KTlCu2Cl4 (space group I222) | DFT-PBEsol | average electron effective mass: 5.41 m_0
rhombohedral CsSrCaO6I (space group R3, #146) | DFT-PBEsol (remark: doubtful: two programs disagree under PBEsol) | average electron effective mass: 0.66 m_0